First-principles data

ZrNbGa [P63/mmc], spin-orbit: if heavy / isotropic Eliashberg theory in r2SCAN / T_c (isotropic Migdal–Eliashberg): 0.0 K
InAl2N3 [No. 36] / G0W0 from r2SCAN, before the exciton / one-shot GW bandgap before subtracting the exciton binding energy: 3.96 eV
α-bismuth(III) oxide / Boltzmann equation in the hybrid HSE06 / fractional contribution of the wave-like channel to κ_ph at T = 300 K (BTE, HSE06 force constants): 19.45 % / mode-averaged relative phonon linewidth ⟨Γ/ω⟩ (HSE06 + BTE, 300 K): 3.92 % / HSE06-BTE ⟨κ_l⟩ at 300 K: 1.77 W/(m K) / HSE06 mean lattice thermal conductivity κ_lat at 300 K including boundary scattering in 20 nm grains: 1.15 W/(m K)
Zn4BeS5 [No. 82] / r2SCAN+rVV10 / ΔH_f: -1.0 eV/atom
Ca3InN3 [No. 176] / a fit to the RPA's screening (on r2SCAN's bands) / range-separation parameter μ: 1.28 Å⁻¹
CsFeO2 [Fd-3m] / r2SCAN+U / compression modulus: 82 GPa
MgGaCrO4 [P4122] / r2SCAN+U / ΔH_f: -2.6 eV/atom
ottemannite tin sesquisulfide [No. 62], temperature: 600, bands: hse06, doping: 19 / Boltzmann transport at a constant relaxation time (r2SCAN's bands fitted to HSE06's, with spin-orbit coupling) / Seebeck coefficient at 600 K and a hole concentration of 10¹⁹ cm⁻³ in the constant relaxation time approximation: 409 μV K⁻¹ / hole inertial (conductivity) effective mass at 600 K for p = 10¹⁹ cm⁻³: 0.82 m₀ / N_v*K* for 10¹⁹ holes/cm³ at T = 600 K: 1.8 / p-type power factor maximised over carrier concentration at 600 K for a 10 fs scattering time: 17.2 μW/(cm K²) / maximum p-type power factor along the best axis at 600 K (τ = 10 fs): 26.5 μW/(cm K²) / best-to-worst-axis S²σ ratio at 600 K, at the hole concentration that maximizes the best-axis S²σ: 7.9
Sc2IrIn [No. 225] / r2SCAN / atomic volume: 19 Å3/atom
YMnSi [No. 62] / r2SCAN, with independent particles / optical constant k of the film at 365 nm: 2.04 / film RI at 365 nm: 2.57
baddeleyite-type tantalum oxynitride / r2SCAN+rVV10 / G: 144 GPa / tensile modulus: 372 GPa
Bi2GeS4 [No. 166] / r2SCAN+rVV10 / ΔH_f: -0.3 eV/atom
tin hypothiodiphosphate [No. 14] / AMSET without the carriers' screening of phonons (r2SCAN's bands fitted to HSE06's, with spin-orbit coupling) / relative contribution of polar optical phonons to hole scattering in the pure crystal at 600 K: 96 % / AMSET p-type PF_best/PF_worst at 600 K and the optimal doping for the best axis: 3.3 / maximum p-type power factor along the best axis at 600 K from AMSET: 6.8 μW/(cm K²) / AMSET electrical conductivity at 600 K for a hole concentration of 10¹⁹ cm⁻³: 6 S/cm / AMSET carrier mobility at a p-type doping level of 10¹⁹ cm⁻³ and T = 600 K: 4 cm² V⁻¹ s⁻¹
(01-12)-oriented Bi3In3Se8 surface [No. 166] / r2SCAN+rVV10 / γ_surf: 0.3 J m⁻²
Ag2CdSiTe4 [No. 82] / HSE06+D3 / calculated direct gap E_g^dir: 1.64 eV / calculated E_g (with SOC): 1.40 eV / mass per unit volume: 6.00 g cm⁻³ / energy above the lowest-energy combination of other phases: 11 meV/atom
Pr3SbTe2 [No. 12] / r2SCAN+rVV10 / transparency bandwidth above the lowest plasmon energy: 0.00 eV / energy width of the hyperbolic regime: 0.00 eV / metric chroma (C*): 12 / lightness index L*: 56 / colour coordinate a*: -7 / CIE b*: -10
NiHfCl6 [No. 163] / r2SCAN+rVV10 / mass per unit volume: 3.92 g cm⁻³ / energy above the lowest-energy combination of other phases: -2 meV/atom / cohesive energy: 4.21 eV/atom
PbHfS3 [No. 62], temperature: 300, carriers: holes, doping: 19 / r2SCAN / AMSET p-type PF_best/PF_worst at 300 K and the optimal doping for the best axis: 29.3 / figure of merit zT at 300 K and optimal hole doping, using an assumed value of κ_l: 0.10 / DP constant for holes: 1.8 eV / high-frequency dielectric constant used as input to AMSET: 8.1
CuInSnS4 [Imma] / first-order quasi-harmonic phonons in HSE06 (with r2SCAN's k-mesh correction) / vibrationally corrected HSE06 volume V at T = 300 K: 21.22 Å3/atom / proportion of the positive thermal expansion contribution cancelled by negative-Grüneisen phonons at 300 K in HSE06: 1 %
In6WO12 [R-3], compare: mixture / PBEsol against the same mixture relaxed again / PBEsol energy relative to the mixture of competing phases: 6 meV/atom
alpha-Ti [P63/mmc], (0001) surface / r2SCAN / work function Φ: 4.5 eV [experiment: work function 4.45 eV (hcp, (0001) face)]
SrCuSF [No. 129] / r2SCAN+rVV10 / mass per unit volume: 5.09 g cm⁻³ / energy above the lowest-energy combination of other phases: -26 meV/atom / cohesive energy: 4.85 eV/atom
La4Bi3Se [No. 13] / r2SCAN+rVV10 / ΔH_f: -1.5 eV/atom
double perovskite Ba2MgWO6 [Fm-3m], (111) surface / r2SCAN / γ_surf: 1.2 J m⁻²